{"formula": "aqueous [ReO₃(C₄H₅O₆)(H₂O)] complex", "case": "octahedral, singlet, ligand bound by 1 alcohol O and 1 carboxyl O, protonated at alcohol O and carboxyl O ×2; ligand, in any protonation state: L-tartrate", "xc": "B3LYP-D4/C-PCM with 12 explicit outer waters", "mean Re–O(alcohol) bond length [Å]": 1.971, "mean Re–O_carboxyl distance [Å]": 2.290, "⟨r(Re–O_oxo)⟩ [Å]": 1.725, "⟨r(Re–OH2)⟩ [Å]": 2.273, "H-bond count with outer waters (solute as donor)": 4, "count of accepted hydrogen bonds from outer-sphere water": 4}
{"formula": "reaction 1/2 Al(C2H5)3(g) + 1/2 [Cu(Me-amd)]2(g) → Cu(s) + 1/2 Al(Me-amd)(C2H5)2(g) + 1/2 HMe-amd(g) + 1/2 C2H4(g)", "case": "HMe-amd: N,N'-dimethylacetamidine, Me-amd: N,N'-dimethylacetamidinate", "xc": "RPBE//rev-vdW-DF2", "remark": "this method missed its lab check, putting depositions too far uphill", "ΔE_elec of reaction [eV]": -0.84, "reaction free energy at 200 °C with each gas at 1 bar [eV]": -1.27, "reaction free energy at 300 °C with each gas at 1 bar [eV]": -1.35, "reaction free energy at 400 °C with each gas at 1 bar [eV]": -1.44}
{"formula": "Ni₂Al₃(10-11) (Al termination) with an adlayer of N,N'-dimethylacetamidinate", "case": "1.93 nm² cell, Me-amd: N,N'-dimethylacetamidinate", "xc": "rev-vdW-DF2", "remark": "not checked against measurements", "mean formation energy per adsorbate at 3.6 per nm², referenced to CH₄(g), NH₃(g) and H₂(g) [eV]": 2.41}
{"formula": "monoclinic zirconia", "case": "molybdenum dopant on a zirconium site (Mo(Zr)), +1 charge state, S = 1/2, symmetry close to C1", "xc": "PBEsol on HSE06 geometries", "total net spin on molybdenum atoms [electrons]": 0.75, "total net spin on oxygen atoms [electrons]": 0.20, "total net spin on zirconium atoms [electrons]": 0.05}
{"formula": "extra O atom at an interstitial site near the amorphous HfO₂/amorphous InGaZn₄O₇ interface", "case": "a-HfO₂ at 1.6 Å from interface 2, charge state +2: 1 O, charge state -2: 1 Hf + 1 In + 2 Zn", "xc": "hybrid DFT (HSE06)", "remark": "one site in one model; the defect moves or rebonds away from this site; its depth differs with its charge; this method missed its lab check; includes rebonding", "mass-weighted distortion ΔQ (+1/-1) [amu^½ Å]": 20.3}
{"formula": "interstitial H near the interface of SiO2 on Si0.5Ge0.5(001) strained to Si", "case": "0.4 Å into the amorphous SiO2 from interface 2, bonded to 1 Si at charge +1, bonded to 1 Si at charge -1, Fermi level at the VBM of Si0.5Ge0.5, against H2 molecules", "xc": "HISS", "remark": "one site in one model; its rebonding leaves an atom further out short of a bond; not checked against measurements", "formation energy (q = 0) [eV]": 1.38}
{"formula": "amorphous In-Zn-O with In:Zn = 1:3", "case": "O atom (bonded to 2 In and 2 Zn; 3.31 Å from the defect) at an O vacancy holding one H (charge -1; as H on metal; the missing O was bonded to 3 In and 1 Zn; nearest metals Zn at 1.8 Å, In at 1.9 Å, Zn at 2.0 Å, In at 2.8 Å and In at 3.7 Å)", "xc": "DFT (r2SCAN)", "remark": "such values missed their lab check; a learned potential made the glass; it may ionize in a larger cell; metals trap two of the electrons, and in HSE06 such forms are almost never as stable as charge +1; includes a lasting rearrangement of the glass", "¹⁷O C_Q [MHz]": 3.10, "EFG asymmetry parameter η": 0.19}
{"formula": "rutile titanium dioxide", "case": "technetium dopant on a titanium site (Tc(Ti)), charge +2, spin 1/2, about C2 symmetry, nucleus: Ti with 6 O at 1.93 to 2.07 Å, 3.63 Å from the atom with the most spin, mean of 4 alike", "xc": "hybrid DFT (HSE06)", "remark": "hardly checked against measurements for such a metal", "principal titanium-47 hyperfine parameter closest to zero [MHz]": -2.45, "⁴⁷Ti hyperfine matrix eigenvalue with the second-largest absolute value [MHz]": -2.48, "⁴⁷Ti principal hyperfine coupling constant (largest in magnitude) [MHz]": -3.63, "core spin-polarisation contribution to the ⁴⁷Ti Fermi contact term [MHz]": 0.33}
{"formula": "α-cristobalite SiO₂(101) with single silanols (one OH per surface Si) at 4.9 per nm²", "case": "reaction O-SiMe(OMe)2* + O3 → O-Si(OMe)2(OOOMe)* (oxidant's insertion; following O-H* + SiMe(OMe)3 → O-SiMe(OMe)2* + MeOH; the grafted Si is bonded to one O of the surface), 1.63 nm² slab cell", "xc": "transition-state theory on rev-vdW-DF2//r²SCAN+rVV10", "remark": "not checked against measurements; a spin crossing wasn't calculated; one determinant describes ozone poorly; other bonds change too", "log10 of the surface reaction rate constant in s⁻¹, starting from the adsorbed state, at 300 °C": 2.8, "log10 of the surface reaction rate constant in s⁻¹, starting from the adsorbed state, at 400 °C": 4.1}
{"formula": "orthorhombic antipolar HfO₂ (space group No. 61, Pbca) containing yttrium on 12.5% of its cation sites and charge-balancing oxygen vacancies on 3.12% of its O sites", "case": "in-plane lattice fixed to the polar phase's (001) plane at -2% biaxial strain, most stable orientation of this phase, one Hf₂₈Y₄O₆₂ special quasirandom structure", "xc": "DFT (r2SCAN)", "remark": "not checked against measurements", "min(apc, bpc, cpc) [Å]": 4.967, "median of the three pseudocubic lattice parameters [Å]": 5.156, "longest pseudocubic lattice constant [Å]": 5.280}
{"formula": "gaseous MoCpMe(CO)3", "case": "name: tricarbonyl(cyclopentadienyl)(methyl)molybdenum", "xc": "binary-encounter-Bethe (BEB) theory on G0W0 levels//ωB97X-D3(BJ)", "remark": "not checked against measurements", "50 eV total electron ionisation (EI) cross-section [Å²]": 28.2, "70 eV total electron ionisation (EI) cross-section [Å²]": 30.1, "100 eV total electron ionisation (EI) cross-section [Å²]": 29.6, "200 eV total electron ionisation (EI) cross-section [Å²]": 24.0, "500 eV total electron ionisation (EI) cross-section [Å²]": 14.3, "1000 eV total electron ionisation (EI) cross-section [Å²]": 8.73}
{"formula": "Al(CH₃)₂ on Al/Ni-terminated NiAl(110) in the presence of preadsorbed PF₃ (3.2 × 10¹⁴ cm⁻²)", "case": "simulation cell of 0.94 nm² in the surface plane", "xc": "optB88-vdW//rev-vdW-DF2", "remark": "the same calculation in rev-vdW-DF2 missed its lab check on clean surfaces", "formation energy with Al(s), CH₄(g) and H₂(g) as reference states [eV]": 0.17, "adsorption energy difference from the bare surface (positive if weaker) [eV]": 0.11}
{"formula": "monoclinic hafnium oxide", "case": "pair made of an yttrium dopant on a hafnium site and a magnesium dopant on a hafnium site (Y(Hf)–Mg(Hf)), charge 0, spin 1/2, about C1 symmetry, nucleus: O with 1 O at 1.32 Å, 1 Hf at 2.29 Å and 1 Mg at 2.30 Å, with the most spin", "xc": "r²SCAN on HSE06 geometries", "N↑ − N↓ in the atom's Voronoi cell [electrons]": 0.402}
{"formula": "β-Si₃N₄(10-10) with surface group densities of 4.5 nm⁻² for NH₂ and 4.5 nm⁻² for NH", "case": "etch step (*N)Si(OH)3 + H2O(g) → *NH + Si(OH)4(g) (H2O breaking the last Si-N back bond; once the site has reacted with 2 H2O; the site also has a dative bond to *NH2), periodic slab with a lateral area of 1.32 nm²", "xc": "HSE06-D3(BJ)//r²SCAN+rVV10 with a CCSD(T) cluster correction", "remark": "r2SCAN+rVV10 missed its lab check on barriers; a barrierless path may exist; a higher saddle may lie on the way; a lower path may exist", "ΔE‡ relative to the adsorbed reactants [eV]": 1.31, "transition-state energy relative to the separated reactants [eV]": 0.63, "reverse activation energy relative to the adsorbed products [eV]": 2.18, "overall energy barrier (largest increase from any state to a subsequent one, including desorption) [eV]": 1.41}
{"formula": "gas-phase ion-pair formation e⁻ + LaCp2(SiH3) → LaCp(SiH3)⁺ (rearranged) + Cp⁻ + e⁻", "xc": "PBE0-D3(BJ)//ωB97X-D3(BJ)", "remark": "not checked against measurements", "thermochemical threshold Eth(0 K) [eV]": 7.49}
{"formula": "WC", "sg": "P-6m2", "case": "Cl trapped at a vacancy of C, Cl next to 6 W and 8 C, including the vacancy's formation, Cl taken from HCl with release of H2, removed C referred to the pure element", "xc": "PBEsol on rescaled r²SCAN geometries", "remark": "not checked against measurements", "heat of solution without zero-point correction [eV]": 3.96, "solution energy including r2SCAN zero-point energy [eV]": 3.99}
{"formula": "hydroxylated α-Al2O3(1-102), with 4.1 terminal OH and 4.1 bridging OH per nm², after replacing 5.8 OH per nm² by Cl", "case": "lateral cell area of 1.22 nm²", "xc": "r²SCAN+rVV10", "remark": "a rebuilt layer, which a real surface needn't reach; from a provisional projection; the starting surface has a lower form", "average Al-O back-bond ICOHP before surface modification (bonds that stay intact, surface Al that receives 1 added Cl) [eV]": -4.42, "average Al-O back-bond ICOHP after surface modification (unbroken bonds, surface Al with 1 added Cl) [eV]": -4.51}
{"formula": "beryllium-doped c-BN (F-43m) (Be on 6.25% of B sites, 5.3×10²¹ Be atoms per cm³)", "case": "neutral dopants in a periodic supercell, undoped r2SCAN lattice parameters, without SOC", "xc": "HSE06 on r²SCAN geometries", "remark": "not checked against measurements", "doped-to-undoped band velocity ratio at the Fermi surface, corrected for supercell band folding": 0.98, "unfolded spectral weight at the Fermi wave vector kF [%]": 84, "site-projected band weight on Be (Fermi surface) [%]": 4.0, "projected weight of the undoped band on the atom to be replaced, at the Fermi surface [%]": 1.1}
{"formula": "tantalum disilicide", "sg": "P6₂22", "case": "C40-type, [2-1-10] tensile loading, transverse and shear stresses relaxed", "xc": "DFT (r2SCAN)", "transverse strain along [0001] at 15% tensile strain [%]": -2.3, "transverse strain along [0001] at 17.5% tensile strain [%]": -2.9, "transverse strain along [0001] at 20% tensile strain [%]": -3.6, "transverse strain along [0001] at 22.5% tensile strain [%]": -4.4}
{"formula": "monoclinic gallium oxide", "case": "pair made of a zirconium dopant on a gallium site and a lithium dopant on a gallium site (Zr(Ga)–Li(Ga)), charge +1, spin 1, on the Ga site with 4 O at a mean 1.84 Å and the Ga site with 6 O at a mean 2.00 Å, about C1 symmetry, nucleus: O with 2 Ga at 1.89 to 2.01 Å and 1 Li at 1.92 Å, 2.99 Å from the atom with the most spin", "xc": "hybrid DFT (HSE06)", "Np↑ − Np↓ in the atom's PAW sphere [electrons]": 0.678}
{"formula": "CH₃OH(ads) on I-precovered Mo(110) with an I areal density of 6.2 × 10^14 cm⁻²", "case": "simulation cell of 1.12 nm² in the surface plane", "xc": "RPBE//rev-vdW-DF2", "remark": "the same calculation in rev-vdW-DF2 missed its lab check on clean surfaces", "adsorbate binding energy (negative = attractive) [eV]": 0.38, "adsorption energy difference from the bare surface (positive if weaker) [eV]": 0.66}
{"formula": "amorphous 4:2:3 indium-gallium-zinc oxide", "case": "O atom (bonded to 1 In, 1 Ga and 1 Zn; 3.28 Å from the defect) at an O vacancy holding one H (charge -1; as H on metal; the missing O was bonded to 1 In, 1 Ga and 2 Zn; nearest metals Ga at 1.7 Å, Zn at 1.9 Å, Zn at 1.9 Å, In at 2.6 Å and Ga at 3.2 Å)", "xc": "HSE06 on r²SCAN geometries", "remark": "such values missed their lab check; a learned potential made the glass; metals trap two of the electrons, and in HSE06 such forms are almost never as stable as charge +1", "¹⁷O C_Q [MHz]": 6.26}
{"formula": "hexagonal gallium nitride", "case": "pair made of a nitrogen vacancy and an arsenic dopant on a nitrogen site (V(N)–As(N)), spin magnetic moments of 1 and 0 μB in charge states 0 and -1, respectively", "xc": "hybrid DFT (HSE06)", "remark": "such barriers missed their lab check, and real ones can be far lower", "classical barrier for electron capture at charge state 0 (configuration-coordinate diagram) [eV]": 0.03, "Marcus barrier for conduction-band electron capture by the 0 charge state [eV]": 0.03, "classical hole trapping barrier from configuration-coordinate potential energy curves, defect charge -1 before capture [eV]": 2.44, "hole capture barrier from Marcus theory (initial charge state -1) [eV]": 1.60}
{"formula": "otherwise bare InN(10-10)", "case": "reaction SiH3* → SiH2* + H* (decomposition of an adsorbed fragment; the group's H moves to a surface N atom that is two bonds from its site, and its Si atom bonds to a surface In atom that is three or more bonds from its site) at two bonded surface atoms (In-H and N-SiH3), 1.61 nm² slab cell", "xc": "HSE06-D3(BJ)//r²SCAN+rVV10", "remark": "r2SCAN+rVV10 missed its lab check on barriers", "activation energy [eV]": 1.23}
{"formula": "the aqueous cleavage of the Si-O bond of SiF3-OSiH3 (a cluster model of SiO2) by H3PO4", "case": "3 further explicit waters, etchant at 1 mol/L, associative path", "xc": "ωB97M-V/C-PCM//B3LYP-D4", "remark": "this method missed its lab check", "ΔG(separated reactants → product complex) at 25 °C [kJ/mol]": 23.4}
{"formula": "ordered Hf₀.₅Zr₀.₅O₂", "sg": "Pc", "case": "chromium dopant on a hafnium site (Cr(Hf)), spin magnetic moments of 2 and 3 μB in charge states 0 and -1, respectively", "xc": "HISS", "remark": "such values missed their lab check", "Franck–Condon energy EFC in final charge state 0, from the ground-state geometry of initial charge state -1 [eV]": 1.26, "Huang–Rhys factor in charge state 0, starting from the geometry of charge state -1": 27, "effective phonon energy ħΩ in charge state 0, along the 0/-1 configuration coordinate [meV]": 42, "Franck–Condon energy EFC in final charge state -1, from the ground-state geometry of initial charge state 0 [eV]": 1.49, "Huang–Rhys factor in charge state -1, starting from the geometry of charge state 0": 36, "effective phonon energy ħΩ in charge state -1, along the 0/-1 configuration coordinate [meV]": 37}
{"formula": "single Ir adatom at a close-packed step of V(110)", "xc": "DFT (PBEsol)", "closest V contact distance at the base of the step [Å]": 2.30, "Bader atomic charge at the step foot [e]": -1.29, "absolute Hirshfeld spin moment at the foot of the step [Bohr magnetons]": 0.00}
{"formula": "non-crystalline Ti₄₅B₃₀N₂₅", "case": "amorphized by a melt-quench cycle", "xc": "r²SCAN on PBEsol geometries", "remark": "some light atoms bonded to each other; a learned potential made the glass", "D(EF) [states/(eV atom)]": 0.40}
{"formula": "otherwise clean GaAs(111)B-2×2", "case": "reaction C(CH3)3* → H* + CH2C(CH3)2(g) (β-hydride elimination; the group's β H atom goes to the As atom that bore the alkyl) at two atoms of one trimer (As-C(CH3)3 and bare As), 1.66 nm² slab cell", "xc": "HSE06-D3(BJ)//r²SCAN+rVV10", "remark": "not checked against measurements; other bonds change too", "desorption energy of the gaseous product [eV]": 0.43}
{"formula": "Al-substituted InP (F-43m, 3.12% Al occupancy on the In site, 6.1×10²⁰ cm⁻³)", "case": "periodically repeated neutral impurity, at the pure host's r2SCAN+rVV10 lattice constants, SOC not included", "xc": "HSE06 on r²SCAN geometries", "remark": "not checked against measurements", "CB group velocity divided by that of the pristine host, corrected for supercell folding and taken at the level one electron per impurity atom would reach": 0.99, "unfolded CB spectral weight at EF assuming 1 e⁻ per dopant [%]": 99, "aluminum admixture in the conduction band at the level reached if each dopant gave one electron [%]": 1.0, "projected weight of the undoped conduction band on the atom to be replaced, at the level one electron per dopant would reach [%]": 1.8}
{"formula": "amorphous In-Ga-O with In:Ga = 2:1", "case": "Ga atom (neighbours O at 1.80, 1.84, 1.87 and 1.94 Å; nearest metal Ga at 2.80 Å; 3.7 Å from the defect) at interstitial H (charge +1; as a hydroxyl; nearest metals Ga at 2.5 Å, In at 2.7 Å, In at 2.8 Å, Ga at 3.1 Å and In at 3.1 Å)", "xc": "LAK ΔSCF on r²SCAN geometries", "remark": "not checked against measurements; a learned potential made the glass; includes a lasting rearrangement of the glass; without the cell's charged background, about 0.2 eV higher per unit of positive charge", "ΔBE(Ga 2p) relative to the Ga mean in the defect-free film [eV]": 0.06}
{"formula": "CCH₂CH₂CCCHCHC* → CCH₂CH₂C* + CCHCHC* on Ir(111) precovered with 3.9 N atoms/nm²", "case": "simulation cell of 1.03 nm² in the surface plane", "xc": "RPBE//rev-vdW-DF2", "remark": "not checked against measurements", "reaction energy relative to isolated adsorbed species, without coadsorbate interactions [eV]": 0.12}